DFT results

Formula, Space group, Case, Functional, Remark, Energy barrier for migration parallel to [100] [eV], Upper bound on the 3D migration barrier [eV], "Highest saddle-point energy for solute jumps, relative to the most stable solute–vacancy pair [eV]"
NiSi, Pnma, "vacancy-assisted iridium migration, replacing nickel, paired with a nickel vacancy, b the shortest and c the longest axis", optB86b-vdW on r2SCAN geometries, not checked against measurements; activation energies built on it missed their lab check, 2.79, 2.92, 2.92